Computed values

Hg3Sr2Ba [P-3m1]
functional: DFT (LDA)
remark: doubtful: it includes the strain energy of another functional's geometry
formation energy referenced to the Pm-3m phases of SrHg and BaHg: 6.139 meV atom⁻¹